Calculated properties

4H-SiC(0001), with one H on each top Si atom, reaction Si-H* + WF6 → Si-WF5* + HF (ligand exchange on a hydrogen-ended surface), 0.98 nm² cell by r²SCAN+rVV10 (remark: not checked against measurements; a lower path may exist; on the hexagonally stacked one of this polytype's two terraces) => Ea (from the adsorbed state) 3.03 eV, TS energy relative to isolated reactants 2.81 eV, E(TS) − E(adsorbed products) 0.50 eV, largest energy rise from any state to any later state along the reaction coordinate, including product desorption 3.03 eV
layered hexagonal (held flat) AlN with Mg on 25% of the cation sites and Zr on 25% of the cation sites, with the dopants confined to every second basal plane, Al24Mg12Zr12N48 cell at its equilibrium lattice parameters by HSE06 on r²SCAN+rVV10 geometries (remark: this method missed its lab check) => calculated energy band gap (counting any defect levels) 2.7 eV
zinc-blende Si0.5Ge0.5, mercury atom occupying a silicon lattice site (HgSi), an ordered alloy, charge -1, spin 1/2, about Cs symmetry, nucleus: Si with 4 Ge at 2.39 to 2.41 Å, 6.15 Å from the atom with the most spin, mean of 2 alike by HSE (remark: sensitive to the k-mesh) => net unpaired spin inside the atomic Voronoi polyhedron 0.029 electrons, integrated s spin density inside the atomic PAW sphere 0.002 electrons, p-orbital spin population in the atom's PAW sphere 0.011 electrons, d contribution to the site's PAW-sphere spin magnetisation 0.001 electrons
gas-phase dissociative ionization e⁻ + ZrF4(NCMe) → ZrF3(NCMe) + F⁺ + 2 e⁻, NCMe: acetonitrile by CCSD(T)//ωB97X-D3(BJ) (remark: not checked against measurements) => thermochemical threshold Eth(0 K) 23.79 eV